First-principles data

formula	space group	system	theory	remark	γ_surf [J/m2]
Al4CuMn3(010) slab	Pmmm	-	r2SCAN	-	1.7
Tl8S3I2	C2/m	(22-1) surface	r2SCAN+rVV10	perhaps lowered by a distortion	0.2
PtTc3Ti4(011) slab	Pmmm	-	r2SCAN	-	2.9
GaCaAs(210) slab	Pnma	-	r2SCAN	-	0.7
NiY3(021) slab	Pnma	-	r2SCAN	-	1.1
MnTaOF5·4H2O(10-1) slab	P21	-	r2SCAN+U+rVV10	perhaps lowered by a distortion	0.2
C12H7O3F(1-12) slab	P-1	-	r2SCAN+rVV10	-	0.2
Be2MgSe3(010) slab	Cc	-	r2SCAN	-	0.5
GaMnCuS3(010) slab	Cm	-	r2SCAN	-	0.5
PbPo	Fm-3m	(111) surface	r2SCAN+rVV10	-	0.4
CF4(10-1) slab	C2/c	-	r2SCAN+D4	-	0.1
GaIr2SrSi(104) slab	P4/nmm	-	r2SCAN	-	1.4
Mn4TmSi2(210) slab	P42/mnm	-	r2SCAN	-	1.8
Y4Si3(411) slab	I-43d	-	r2SCAN	-	1.4
NbCuF6(102) slab	P42/mcm	-	r2SCAN+rVV10	-	0.2
MgAs2O6(0001) slab	P-31m	-	r2SCAN	-	1.1
SbTeBr(01-13) slab	P3m1	-	r2SCAN+rVV10	may be polar	0.4
CaCr4C4	I4/m	(310) surface	r2SCAN	-	1.9
Ga2Au3Y(210) slab	Pnma	-	r2SCAN	-	0.9
V2PtC	P63/mmc	(10-10) surface	r2SCAN	-	2.3
half-Heusler ScNiBi	F-43m	(100) surface, no spin	r2SCAN	may be polar	1.4
Sc4SiS2(130) slab	Cmmm	-	r2SCAN	-	1.1
HfMgLi2O4(100) slab	I-4m2	-	r2SCAN	-	1.1
CoTa2B2(211) slab	P4/mbm	-	r2SCAN	-	3.3
cubic Laves phase Al2Ca(211) slab	-	-	r2SCAN	-	1.0
BiLi2Se3(001) slab	P-1	-	r2SCAN	-	0.3
CrNb4S8	P63/mmc	(0001) surface	r2SCAN+rVV10	-	0.8
BeMgTe2(102) slab	I-42d	-	r2SCAN+rVV10	-	0.5
Ni3Nb3C(111) slab	Fd-3m	spin-restricted	PBEsol	-	2.4
Zn2CdCaTe4(102) slab	I-42m	-	r2SCAN+rVV10	-	0.4
Al4Mg2Si5O18(130) slab	Cccm	-	r2SCAN	-	1.3
ZnK2SiTe4(110) slab	I-42m	-	r2SCAN	-	0.2